compound & theory & remark & zero-frequency relative permittivity of the film in the normal direction \\
\hline
orthorhombic YF₃(111) deposited on α-Ta(110) & r2SCAN+rVV10 & this method missed its lab check & 11.4 \\
orthorhombic YAlO₃(110) deposited on hexagonal Ru(0001) & r2SCAN+rVV10 & this method missed its lab check & 16.1 \\